Calculated properties

Within r2SCAN ΔSCF on r2SCAN+rVV10 geometries, a surface Ru atom (bonded to 9 Ru, and to N of the adsorbate; 0.4 Å above the adsorbate-free surface's top heavy atom) beside reacted NF3 (split into N (on Ru) and 3 × F (on Ru)) on clean Ru(0001) surface (coverage 0.99 per nm²) (remark: its lab check passed, but had no case like this; other products may be lower) is found to have a Ru 3d5/2 BE (vs. E_F, one-point calibration to experiment) of 281.04 eV, a Ru 3d5/2 core-level shift with respect to the substrate line of 1.04 eV, a Ru 3d5/2 initial-state shift vs. the substrate line of 0.69 eV and a ΔBE_final(Ru 3d5/2) vs. substrate peak of 0.35 eV.